Computed values

crystal & symmetry & system & method & remark & result \\
\hline
Cs3KP2O6F2 & Pmn2_1 & - & DFT-PBEsol & - & energy relative to the composition-weighted average of K2PO3F and Cs2PO3F in their Pnma forms 2.462 meV per atom \\
VSi3C4 & P3m1 & - & DFT (r2SCAN) & - & density of states within about 0.4 eV of the Fermi energy 0.191 states/eV per atom; spin polarization near the Fermi level 40.69 %; largest single-site spin moment (m_max) 0.802 μB \\
LiGaSiO4 & C2/m & neutral Li vacancy, 28-atom cell, from the pure elements & MACE-MPA-0 (machine-learned potential) & - & E_form 4.08 eV \\
Ba2Pd7Hg3O14 & C2/m & Sn substituting for Pd (site 4 of 4), 1 in 7 & DFT-PBE & - & substitution energy E_sub -1.00 eV \\
HfZrO4 & P-4m2 & neutral zirconium vacancy defect, 24-atom simulation cell, with respect to the elemental phases & TPSS & doubtful: it includes the strain energy of another functional's geometry & E_form 15.81 eV \\
Li4NiHg2Sn & R3m & cobalt substitutional on nickel, 1 out of 4 & PET-OMat-S (machine-learned potential) & - & substitution energy E_sub 0.72 eV \\
GdNiSi(100) surface & P4/nmm & film thickness 4.0 Å & DFT-PBEsol & - & net spin moment 2.44 μB/atom \\
EuB6 & Pm-3m & Sr substituting for Eu, 1 in 4 & DFT (r2SCAN) & - & density of states within about 0.4 eV of the Fermi energy 0.543 states/eV per atom; spin polarization near the Fermi level 92.84 %; net spin magnetisation per cell 20.52 μB; largest single-site spin moment (m_max) 6.427 μB \\
Sb2S3 & R-3m & sheet, 1 layer & PBE+D3 & - & electron affinity χ 5.13 eV \\
Au(100) surface & I4/mmm & film thickness 11.9 Å & DFT (LDA) & - & average nearest-neighbor distance 2.780 angstrom; distance between the top and bottom atomic planes of the slab 10.13 angstrom; shortest interatomic distance 2.763 angstrom \\
AuCu3Sn4(010) surface & C2/m & film thickness 4.3 Å & PET-OMat-S (machine-learned potential) & - & E_surf 0.70 J/m^2 \\
SiGe & Pmma & (100) surface, 4.0 Å film, hydrogen-capped & DFT-PBE & - & ionization potential 5.05 eV \\
Pb2HfSnO6 & Pmm2 & - & DFT-PBEsol & - & a-axis length 4.099 angstrom; length of lattice vector b 8.152 angstrom; lattice parameter c 4.168 angstrom; calculated density 9.628 g/cc; average nearest-neighbor distance 2.128 angstrom; average distance between Sn and its 6 nearest neighbours 2.061 angstrom \\
MnFeNi(11-20) surface & P3m1 & film thickness 6.1 Å & DFT-PBE & doubtful & density of states within about 0.2 eV of the Fermi energy 1.594 states/eV per atom \\
antifluorite K2O & - & neutral oxygen vacancy defect, 48-atom supercell & HSE06@PBE & - & computed maximum bandgap in the neighbourhood of the Fermi energy 2.345 eV; computed energy separation between the highest filled and lowest empty states 1.210 eV \\
HfZrTi2O8 & Pm & - & DFT-PBE & doubtful: it includes the strain energy of another functional's geometry & formation enthalpy -3.16 eV/atom \\
LaTiSi2(100) surface & Pmn2_1 & film thickness 3.7 Å & DFT-PBEsol & - & density of states within about 0.2 eV of the Fermi energy 1.017 states/eV per atom \\
Ca3Hg2(100) surface & P4/mbm & film thickness 8.4 Å & DFT-PBE & doubtful: it includes the strain energy of another functional's geometry & E_surf 0.72 J/m^2 \\
GeSi5(010) surface & Imm2 & 5.8 Å film with H-terminated surfaces & DFT (r2SCAN) & doubtful: it includes the strain energy of another functional's geometry & excess energy per unit surface area vs. the bulk and free H2 molecules 0.147 J/m^2 \\
ZrTiSi2 & Pmn2_1 & - & PET-MAD-S 1.6 (machine-learned potential) & without LO-TO splitting & top zone-centre optical mode 418 cm⁻¹ \\
BaCuGaP2(100) surface & I-4m2 & film thickness 7.9 Å & DFT-PBE & - & average nearest-neighbor distance 2.519 angstrom; distance between the top and bottom atomic planes of the slab 8.841 angstrom; shortest interatomic distance 2.241 angstrom \\
HfZrSe2Te2 & P3m1 & - & PBE+D3(BJ) & - & density of states within about 0.4 eV of the Fermi energy 0.251 states/eV per atom \\
beta-AlGaO3 & - & - & DFT-PBEsol & doubtful: it includes the strain energy of another functional's geometry & formation enthalpy -2.44 eV/atom \\
ScInAlN3 & P3m1 & lead substitutional on indium, 1 out of 4 & DFT (LDA) & - & substitution energy E_sub 2.79 eV \\